r2SCAN run on In2TaPO8 (space group Cmmm), at 6 GPa finished: volume per atom = 11 Å³/atom
SevenNet-0 (machine-learned potential) run on Rh3Ni3Ru2Al8 (space group P4/mmm, No. 123), -0.5% (001) biaxial strain finished: volume per atom = 13 Å³/atom
HSE06+D3 run on C6H12Cl2HgN4Se3 (space group P-1, No. 2) finished: volume per atom = 14 Å³/atom
r2SCAN run on orthorhombic BaSiO3, -1.2% (100) biaxial strain finished: volume per atom = 16 Å³/atom
PBEsol run on Al6O (space group R-3m, No. 166) finished: volume per atom = 21 Å³/atom
SOGGA11 run on PbGe2SSe2 (space group P3m1, No. 156) finished: volume per atom = 22 Å³/atom
BEEF-vdW run on HgGaSSe (space group P63mc) finished: volume per atom = 26 Å³/atom
PBEsol run on Ti5MoCo4 (space group P4/mmm, No. 123), +1.5% (001) biaxial strain finished: volume per atom = 13 Å³/atom
r2SCAN run on ZrNbTi2V2Ru2 (space group P-4m2, No. 115) finished: volume per atom = 16 Å³/atom
PBEsol run on PtRhNiAl3 (space group P4mm, No. 99) finished: volume per atom = 13 Å³/atom
PET-MAD-S 1.6 (machine-learned potential) run on TaW2N3 (space group R32, No. 155) finished: volume per atom = 10 Å³/atom
HSE06 run on Hf2TiSiC4 (space group P3m1, No. 156), P3m1 configuration, 10% heteroatomic pairs finished: volume per atom = 14 Å³/atom